With r²SCAN, we obtain for ZnO (P63mc) with In on 6.25% of the Zn sites (2.6×10²¹ cm⁻³) (periodic array of neutral dopants, at the undoped r2SCAN lattice, no spin-orbit coupling) (remark: the same calculation in HSE06 missed its lab check; the Fermi level is uncertain) a Fermi level above the valence band edge of 2.642 eV and a rise of the absorption edge of 1.639 eV. Calculations on heavily doped Ge (Fd-3m) with As substituting for 1.85% of the host atoms (8.1×10²⁰ cm⁻³) (neutral dopants in a periodic supercell, undoped r2SCAN lattice parameters, without SOC, CBM taken at L) with HSE06 on r²SCAN geometries (remark: this method missed its lab check; the Fermi level is uncertain; the sampled k-points may miss some valleys) yield a Fermi level above the valence band edge of 1.134 eV and a rise of the absorption edge of 0.457 eV. With r²SCAN, we obtain for Si-site-doped SiGe (F-43m) with 7.3×10²⁰ P atoms per cm³ (3.12% of that sublattice) (neutral dopants arranged periodically in an ordered alloy, fixed undoped r2SCAN cell, without spin-orbit interaction) (remark: the same calculation in HSE06 missed its lab check) a Fermi level above the valence band edge of 0.979 eV, an optical effective mass of the electrons of 0.394 m_e and a unscreened plasma energy of 1.60 eV. Calculations on InGaZnO4 (R3m) with Sn on 4% of the Ga sites (4.9×10²⁰ cm⁻³) (crystal with Ga and Zn in separate layers, periodic array of neutral dopants, at the undoped r2SCAN lattice, no spin-orbit coupling) with r²SCAN (remark: the same calculation in HSE06 missed its lab check) yield a Fermi level above the valence band edge of 2.456 eV, a rise of the absorption edge of 0.714 eV, an optical effective mass of the electrons of 0.355 m_e and a unscreened plasma energy of 1.38 eV. Calculations on InGaZnO4 (R3m) with H on 6.25% of the O sites (3.1×10²¹ cm⁻³) (crystal with Ga and Zn in separate layers, periodic array of neutral dopants, site beside 1 Ga and 3 Zn, at the undoped r2SCAN lattice, no spin-orbit coupling) with r²SCAN (remark: the same calculation in HSE06 missed its lab check; the Fermi level is uncertain) yield a Fermi level above the valence band edge of 3.822 eV and a rise of the absorption edge of 2.078 eV. Calculations on Sb-doped ZnO (P63mc, 2.78% of Zn sites substituted, 1.2×10²¹ cm⁻³) (neutral dopants in a periodic supercell, lattice constants fixed at the undoped r2SCAN values, 3m site symmetry, without SOC) with HSE06 on r²SCAN geometries (remark: this method missed its lab check; another form is close in energy, and other methods may prefer it) yield a Fermi level above the valence band edge of 3.617 eV, a rise of the absorption edge of 1.248 eV, an optical effective mass of the electrons of 0.507 m_e and a unscreened plasma energy of 1.79 eV. Calculations on 4H-SiC (P63mc) with Sb on 2.08% of the C sites (1.0×10²¹ cm⁻³) (periodic array of neutral dopants, site beside 4 Si (hexagonal), at the undoped r2SCAN lattice, site symmetry 3m, no spin-orbit coupling) with r²SCAN (remark: the same calculation in HSE06 missed its lab check; another form is close in energy, and other methods may prefer it; the Fermi level is uncertain) yield a Fermi level above the valence band edge of 2.542 eV. With LAK on r²SCAN geometries, we obtain for F-doped InGaZnO4 (R3m, 6.25% of O sites substituted, 3.1×10²¹ cm⁻³) (crystal with Ga and Zn in separate layers, periodic array of neutral dopants, site beside 1 Ga and 3 Zn, at the undoped r2SCAN lattice, site symmetry 3m, no spin-orbit coupling) (remark: the same calculation in HSE06 missed its lab check; another form is close in energy, and other methods may prefer it) a Fermi level above the valence band edge of 4.022 eV, a rise of the absorption edge of 2.049 eV, an optical effective mass of the electrons of 0.646 m_e and a unscreened plasma energy of 2.56 eV. With r²SCAN, we obtain for the P-4m2 phase of Si3Ge with arsenic substituted for 2.08% of its germanium atoms (2.5×10²⁰ dopants per cm³) (neutral dopants arranged periodically in an ordered alloy, fixed undoped r2SCAN cell, without spin-orbit interaction) (remark: the same calculation in HSE06 missed its lab check; the sampled k-points may miss some valleys) a Fermi level above the valence band edge of 0.769 eV, an optical effective mass of the electrons of 0.437 m_e and a unscreened plasma energy of 0.890 eV. Calculations on SnO2 (P42/mnm) with W on 4.17% of the Sn sites (1.1×10²¹ cm⁻³) (periodic array of neutral dopants, at the undoped r2SCAN lattice, no spin-orbit coupling) with TASK on r²SCAN geometries (remark: the same calculation in HSE06 missed its lab check; dopant states pin the Fermi level, so the carrier count is an estimate) yield a Fermi level above the valence band edge of 3.488 eV, a rise of the absorption edge of 0.951 eV, an optical effective mass of the electrons of 0.362 m_e and a unscreened plasma energy of 1.37 eV. Calculations on InP (F-43m) with Se on 3.7% of the P sites (7.3×10²⁰ cm⁻³) (periodic array of neutral dopants, at the undoped r2SCAN+rVV10 lattice, no spin-orbit coupling) with HSE06 on r²SCAN geometries (remark: this method missed its lab check; the Fermi level is uncertain; the sampled k-points may miss some valleys) yield a Fermi level above the valence band edge of 2.387 eV and a rise of the absorption edge of 1.094 eV. Calculations on Ta-doped InGaZnO4 (R3m, 11.1% of Ga sites substituted, 1.4×10²¹ cm⁻³) (layered Ga/Zn ordering, periodically repeated neutral impurities, r2SCAN lattice of the pure host crystal, spin-orbit coupling not included) with r²SCAN (remark: the same calculation in HSE06 missed its lab check) yield a Fermi level above the valence band edge of 3.623 eV, a rise of the absorption edge of 1.881 eV, an optical effective mass of the electrons of 0.650 m_e and a unscreened plasma energy of 2.40 eV. With HSE06 on r²SCAN geometries, we obtain for heavily doped Si (Fd-3m) with Bi substituting for 1.85% of the host atoms (9.2×10²⁰ cm⁻³) (periodic neutral impurities, r2SCAN lattice of the undoped host, spin-orbit coupling neglected) (remark: this method missed its lab check) a Fermi level above the valence band edge of 1.329 eV, an optical effective mass of the electrons of 0.356 m_e and a unscreened plasma energy of 1.89 eV. Calculations on B-doped ZnO (P63mc, 6.25% of Zn sites substituted, 2.6×10²¹ cm⁻³) (periodic neutral impurities, r2SCAN lattice of the undoped host, spin-orbit coupling neglected) with TASK on r²SCAN geometries (remark: the same calculation in HSE06 missed its lab check; the Fermi level is uncertain) yield a Fermi level above the valence band edge of 3.237 eV and a rise of the absorption edge of 1.406 eV. Calculations on In-site-doped InAs (F-43m) with 5.6×10²⁰ Sn atoms per cm³ (3.12% of that sublattice) (ordered doping with neutral centers, lattice parameters constrained to undoped r2SCAN+rVV10 values, excluding spin-orbit coupling) with LAK on r²SCAN geometries (remark: the same calculation in HSE06 missed its lab check; the Fermi level is uncertain; the sampled k-points may miss some valleys) yield a Fermi level above the valence band edge of 1.697 eV and a rise of the absorption edge of 1.217 eV. With TASK on r²SCAN geometries, we obtain for GaAs (F-43m) with S on 3.12% of the As sites (6.9×10²⁰ cm⁻³) (periodic array of neutral dopants, at the undoped r2SCAN lattice, no spin-orbit coupling) (remark: the same calculation in HSE06 missed its lab check; the sampled k-points may miss some valleys) a Fermi level above the valence band edge of 2.136 eV, a rise of the absorption edge of 0.657 eV, an optical effective mass of the electrons of 0.224 m_e and a unscreened plasma energy of 2.06 eV.